## reaction Al(C2H5)2(hfac)* → Al(C2H5)2* + hfac* on Al-terminated θ-CuAl2(001), hfac: hexafluoroacetylacetonate
harmonic transition-state theory on RPBE//rev-vdW-DF2 results
remark: the barrier may be too low, as DFT didn't follow the whole path; DFT didn't follow the whole path
log10(k_f/s⁻¹) at 200 °C: 2.9
log10(k_f/s⁻¹) at 300 °C: 4.8
log10(k_f/s⁻¹) at 400 °C: 6.2
log10 of the reactive sticking coefficient at 300 °C: -10.9

## the reaction SiCl* + H* → HCl* + Si* on Si-terminated ZrSi2(021) (axes c < a < b)
harmonic transition-state theory on RPBE//rev-vdW-DF2 results
log10 of the site-normalized forward rate constant in s⁻¹ at unit coverages, 200 °C: -6.3
log10 of the site-normalized forward rate constant in s⁻¹ at unit coverages, 300 °C: -2.9
log10 of the site-normalized forward rate constant in s⁻¹ at unit coverages, 400 °C: -0.5
lg(k_rev/s⁻¹) at 300 °C, site-normalised, unit coverages: 11.3